First-principles data

HSE gives In3AlP3Sb in Pmm2 (+3% biaxial strain in the (100) plane) a lowest zone-centre optic mode frequency (negative when imaginary) of 65.08 cm-1.
r2SCAN+rVV10+SOC gives Hf2B in R-3m, no. 166 a mean density of states in a window of roughly ±0.2 eV centred on E_F of 0.504 states/eV per atom.